Al2Pt2RuCoTi2 (space group C222) / r2SCAN / mean Ru–neighbor distance (12 nearest neighbors) 2.752 Å